First-principles data

[HISS] rhombohedral Hf₆NO (10-10) surface (R-3), 8.0 Å thick film: theoretical band gap = 0.00 eV
[MACE-MPA-0 (machine-learned potential)] monoclinic Fe₂Ir₂Rh₂Pt₃ (Cm) (remark: not the ground state): formation energy per atom = -0.07 eV atom⁻¹
[DFT-PBEsol] GaN, (110) film, about 8 Å thick, with Sc for the outermost Ga: absorptance of the freestanding film at 589 nm = 4.075 %, absorptance of the freestanding film at 193 nm = 18.95 %
[rev-vdW-DF2] tetragonal Ti₈N₄O (P-4m2): average DOS within approximately ±0.4 eV of the Fermi level = 0.622 states/eV per atom
[WC] rhombohedral MgHg₃SeTe₃ (11-20) surface (R3m), 6.8 Å thick film (remark: doubtful: it includes the strain energy of another functional's geometry): surface energy σ = 0.28 J/m2
[SG4] orthorhombic CdHg₂Zn₂Se₅ (100) surface (Imm2), 4.2 Å thick film: theoretical min. direct gap = 1.467 eV
[rVV10] HfSnS4 (Pmc21): bulk modulus B = 37 GPa
[MACE-MPA-0 (machine-learned potential)] orthorhombic TaV₂Pt (Ama2): vt (polycrystal) = 2.719 km/s, Debye temperature from elastic constants = 364.6 K
[r2SCAN+SOC] tetragonal Yb₂Au₂Pb (P4/mbm) (remark: doubtful: the average over energy may be far from the value at the Fermi level itself, and can even change the other way): average DOS within approximately ±0.4 eV of the Fermi level = 3.878 states/eV per atom
[rev-vdW-DF2] orthorhombic RuWO₅ (100) surface (Pmma), 7.7 Å thick film: WF = 4.85 eV
[hybrid DFT (HSE06)] KHgTlTe (F-43m), (110) surface, 5.7 Å film (remark: doubtful: the cells may differ in a second way, such as a distortion that only some of them made, so their differences needn't come from the stated change): ionization energy = 3.99 eV
[SOGGA] CaCu4P2 (P42/mnm) (remark: doubtful: it includes the strain energy of another functional's geometry): formation energy per atom = -0.49 eV atom⁻¹